Simulation summary

transition-state theory on optB88-vdW//r2SCAN+rVV10 gives the reaction SiPh(OMe)3 → SiPh(OMe)2* + OMe* (with one of the surface's OH pulled off it and onto the Si, so that the unit has no bond to the surface; SiPh(OMe)3 = trimethoxy(phenyl)silane) on amorphous Al2O3 with 7.2 OH per nm² (2.22 nm² cell, gas at 10 Pa) (remark: r2SCAN+rVV10 missed its lab check on sticking probabilities; a higher saddle may lie on the way; a product has no bond to the surface, and might desorb; one patch of a glass that a learned potential made; the product can fall back, so it assumes a further step that takes 1 s; the slab has a lower form; with estimated vibrations) a log10 of the net rate per site in s⁻¹ at 150 °C, ignoring competing reactions of -5.6, a log10 of the net rate per site in s⁻¹ at 250 °C, ignoring competing reactions of -5.0, a log10 of the net rate per site in s⁻¹ at 350 °C, ignoring competing reactions of -6.8 and a log10 of the net rate per site in s⁻¹ at 450 °C, ignoring competing reactions of -8.2.
RPBE//r2SCAN+rVV10 predicts that the reaction RuCp2 → C10H9Ru* + H* (by C-H scission; RuCp2 = bis(cyclopentadienyl)ruthenium) on clean (010) surface of orthorhombic NiSi (Pnma, b < a and b < c) (A = 1.13 nm² per cell) (remark: r2SCAN+rVV10 missed its lab check on barriers; a higher saddle may lie on the way; crowded by its periodic images; the slab has a lower form) has an apparent barrier (transition state vs. separated reactants) of 1.60 eV.
transition-state theory on optB88-vdW//r2SCAN+rVV10 gives the reaction O-[C3H9Si]* + TiI4 → O-TiI3* + [C3H9Si]I at a full inhibitor layer of (dimethylamino)trimethylsilane (bound by SiMe3(NMe2) + H* → SiC3H9* + C2H7N; 2.8 per nm²) on amorphous SiO2 with 4.1 OH per nm² (1.45 nm² cell, gas at 10 Pa) (remark: not checked against measurements; one patch of a glass that a learned potential made; the slab has a lower form; with estimated vibrations) a log10 of the surface reaction rate constant relative to the adsorbed state, k in s⁻¹, T = 400 °C of -5.6.
transition-state theory on optB88-vdW//r2SCAN+rVV10 gives the reaction AlMe3 → C3H8Al* + H* (by C-H scission; AlMe3 = trimethylaluminium) at a full inhibitor layer of bis(dimethylamino)dimethylsilane (bound by SiMe2(NMe2)2 → SiC4H12N* + C2H6N*; 1.3 per nm²) on bare W(110) (1.48 nm² cell, gas at 10 Pa) (remark: not checked against measurements; a higher saddle may lie on the way; from a constrained structure, not a true saddle; the top may be a constrained point on the way into the layer; with estimated vibrations) a log10 of the surface reaction rate constant relative to the adsorbed state, k in s⁻¹, T = 250 °C of 0.0.